a neutral N atom interacting with a neutral Y atom in vacuum (most stable electronic state found within the spin-unrestricted approach) was studied in scalar-relativistic r2SCAN, where its N↑ − N↓ at 0.45 Å separation equals 2, its N↑ − N↓ at 0.5 Å separation equals 2, its N↑ − N↓ at 0.6 Å separation equals 2, its N↑ − N↓ at 0.7 Å separation equals 2, its N↑ − N↓ at 0.8 Å separation equals 2 and its N↑ − N↓ at 0.9 Å separation equals 0.00.

Within scalar-relativistic r2SCAN, an isolated pair of neutral Cd and In atoms (lowest electronic state found, spin-unrestricted) is found to have a N↑ − N↓ at 0.35 Å separation of 3, a N↑ − N↓ at 0.4 Å separation of 1, a N↑ − N↓ at 0.45 Å separation of 1, a N↑ − N↓ at 0.6 Å separation of 1, a N↑ − N↓ at 0.7 Å separation of 1 and a N↑ − N↓ at 0.8 Å separation of 1.